| Crystal | Space group | System | Method | Remark | Result | observed |
|---|---|---|---|---|---|---|
| orthorhombic Co3Cu2 | Immm, No. 71 | (001) surface plane, 6.3-Å-thick slab | GGA-PBE | - | average nearest-neighbor distance ⟨dNN⟩ 2.457 Å; distance between the top and bottom atomic planes of the slab 4.964 Å; separation of the closest pair of atoms 2.419 Å | - |
| cubic Cs2NaScF6 | Fm-3m, No. 225 | (110) surface plane, 9.1-Å-thick slab | rSCAN | - | ionization energy 8.2 eV | - |
| tetragonal ScIrSi3 | I4mm, No. 107 | (100) surface plane, 8.1-Å-thick slab | GGA-PBEsol | - | calculated bandgap energy 0.0 eV | - |
| cubic YHg | Pm-3m, No. 221 | point defect V_Hg^{0}, simulation box of 32 atoms | r2SCAN meta-GGA | - | DOS within ~0.4 eV of EF 0.814 states/eV per atom | - |
| trigonal WSSe | P-3m1, No. 164 | 2D sheet, 3-layer stack | HSEsol | doubtful | EA 4.3 eV | - |
| Sc4S3Se3 | - | Cd substituting for Sc (next to 4 S and 2 Se) in a sheet, 1 in 8 | GGA-PBE | - | unit-cell parameter a 3.851 Å; lattice constant b 6.580 Å; distance between the outermost atomic planes 6.415 Å; average distance from the impurity site to the 6 nearest atoms 3.042 Å; relative change in area per atom 0.927 % | - |
| Ti2GeSi3 | P2/c | (001) surface, 8.6 Å film | r2SCAN meta-GGA | - | E_vac − EF 3.8 eV | - |
| trigonal Ti3Co3Ge2Si | P3, No. 143 | point defect Al_Ge (next to 3 Co and 6 Ti), 1 out of 6 | MACE-MPA-0 (machine-learned potential) | - | substitution energy 0.9 eV | - |
| trigonal GeSi3C3Sn | P3m1, No. 156 | point defect Sn_Ge^{0}, pure-element reservoirs, 32-atom supercell | PET-OMat-S (machine-learned potential) | - | energy of formation 1.2 eV | - |
| MgCdS2 | P3m1 | (11-20) surface, 4.1 Å film | GGA-PBEsol | - | surface energy γ 0.5 J/m^2 | - |
| rhombohedral GaP (gallium monophosphide) | R-3m, No. 166 | point defect Ga_P^{0}, P-rich chemical potentials, 28 atoms per supercell, biaxial ε∥ = +0.75% in (0001) | PW91 | doubtful: it includes the strain energy of another functional's geometry | energy of formation 2.5 eV | - |
| hexagonal PbTe (lead monotelluride) | P63/mmc, No. 194 | (010) surface plane, 7.7-Å-thick slab | revTPSS | - | EA 4.1 eV | PbTe (phase not stated): electron affinity 4.6 eV (77 K) |
| orthorhombic Pb3S2Se | Imm2, No. 44 | - | HSE06@PBE | - | calculated minimum direct energy gap 0.837 eV | - |
| ZrMoS4 | P-6m2 | As substituting for S (next to 3 Zr), 1 in 16 | PBE+D3(BJ) | - | substitution energy 2.5 eV | - |
| CdGeBr6 | R3 | sheet, 3 layers | r²SCAN+D3(BJ) | doubtful | ionization energy 7.2 eV | - |
| AlCl3 (aluminium trichloride) | - | 2D sheet, biaxially strained in-plane by +1% | DFT-LDA | - | ionization energy 7.8 eV | - |
| GaSb (gallium(III) antimonide) | - | point defect V_Ga^{0}, antimony-rich, 32 atoms/cell | GGA-PBEsol | doubtful | energy of formation 1.1 eV | - |
| tetragonal ordered AlP0.8As0.2 | I-4, No. 82 | (100) surface plane, 4.4-Å-thick slab | GGA-PBE | - | EA 4.6 eV | - |
| LiNbO3-type lithium metatantalate | - | (11-20) surface plane, 7.8-Å-thick slab | r²SCAN+rVV10 | - | surface energy γ 1.7 J/m^2 | - |
| MnCoNi2 | Pmmm | (110) surface, 8.3 Å film | GGA-PBE | doubtful | net spin moment 1.6 μ_B/atom | - |
| tetragonal RuNiCu3 | I4mm, No. 107 | - | MACE-MPA-0 (machine-learned potential) | - | frequency of the lowest Γ-point optical mode (negative values denote imaginary frequencies) 94.95 1/cm | - |
| orthorhombic VAsO5 (vanadium(V) oxide arsenate) | Pmn21, No. 31 | - | optB88-vdW | doubtful | effective mass of electrons 5.33 m₀ | - |
| Pb3Se2Te | P21/m | (010) surface, 6.6 Å film | HSE06@PBE | - | calculated bandgap energy 1.0 eV | - |
| tetragonal NbCoNiSi2 | I-4m2, No. 119 | (100) surface plane, 3.6-Å-thick slab | SevenNet-0 (machine-learned potential) | - | surface energy γ 1.9 J/m^2 | - |
| rhombohedral ordered GaTe0.5Se0.5 | R3m, No. 160 | 2D sheet, 4-layer stack | PBE+D3 | doubtful | ionization energy 5.4 eV | - |
| MgO (magnesium monoxide) | - | point defect O_i^{0}, simulation box of 54 atoms | DFT-LDA | - | calculated largest energy gap near the Fermi level 3.917 eV; calculated energy separation between the highest filled and lowest empty states 3.917 eV | undoped MgO (Fm-3m): band gap 7.83 eV |
| monoclinic ordered PtGe0.5Si0.5 | P21/m, No. 11 | - | GGA-PBEsol | - | unit-cell parameter a 5.656 Å; lattice constant b 3.643 Å; c-axis lattice parameter 6.041 Å; density ρ 13.10 g cm⁻³; average nearest-neighbor distance ⟨dNN⟩ 2.441 Å; ∠(a, c) of the conventional cell 90.28 deg | - |
| Al3InO6 | Pc | - | GGA-PBE | - | enthalpy of formation -2.5 eV per atom | - |
| NiAl (nickel monoaluminide) | - | (110)-oriented slab, t ≈ 8 Å, outermost Al atoms replaced with Cu | GGA-PBEsol | - | E_vac − EF 4.9 eV | - |
| orthorhombic AuInSb | Amm2, No. 38 | - | r2SCAN meta-GGA | - | DOS within ~0.4 eV of EF 0.361 states/eV per atom | - |
| tetragonal Cu4NH | P-42m, No. 111 | point defect V_H^{0}, (001) biaxial strain ε = +1.2%, 24-atom cell, relative to the pure elements | GGA-PBEsol | - | energy of formation 0.2 eV | - |
| wolframite-type scandium orthoniobate | - | - | MACE-MPA-0 (machine-learned potential) | - | volume per atom 12 Å^3/atom | - |